Simulation summary

Calculations on Mg3IrCu2 in P-3m1 with r2SCAN yield a formation enthalpy of -0.2 eV per atom.

Calculations on Li2Mg3H8 in Cmce with r2SCAN yield a formation enthalpy of -0.3 eV per atom.

Calculations on Mn1 Ru1 Ta2 in P4/mmm, no. 123 with r2SCAN yield a formation enthalpy of -0.3 eV per atom.

With r2SCAN, we obtain for MnTh3N6 in Cmc21 a formation enthalpy of -1.4 eV per atom.

With r2SCAN, we obtain for La1 Pt9 Sr2 in R-3m, no. 166 a formation enthalpy of -0.9 eV per atom.

With r2SCAN, we obtain for Ag1 La3 Sn3 in C2/m, no. 12 a formation enthalpy of -0.8 eV per atom.

With r²SCAN+U, we obtain for Am2 O7 Sr1 Ti2 in I4/mmm, no. 139 a formation enthalpy of -3.3 eV per atom.

Calculations on Fe2 Pd8 Ta1 in C2/m, no. 12 with r2SCAN yield a formation enthalpy of -0.3 eV per atom.

Calculations on P12 Rh2 Ti1 in C2/c, no. 15 with r2SCAN yield a formation enthalpy of -0.5 eV per atom.

With r2SCAN, we obtain for Bi1 Sb1 Ti1 in Ima2, no. 46 a formation enthalpy of -0.3 eV per atom.

With r²SCAN+rVV10, we obtain for K2LaUTe4 in P2/m a formation enthalpy of -1.5 eV per atom.

With r2SCAN, we obtain for Al1 Ba1 Sn3 in I4mm, no. 107 a formation enthalpy of -0.4 eV per atom.

Calculations on Hf1 Se1 Ta1 in P4/nmm, no. 129 with r²SCAN+rVV10 yield a formation enthalpy of -0.9 eV per atom.

With r2SCAN, we obtain for Sm10S19 in P42/n a formation enthalpy of -2.1 eV per atom.

Calculations on ordered Ba0.5Ca1.5Ag in C2/m, no. 12 with r2SCAN yield a formation enthalpy of -0.2 eV per atom.

Calculations on Mn2NbV3O12 in C2/m with r²SCAN+U yield a formation enthalpy of -2.4 eV per atom.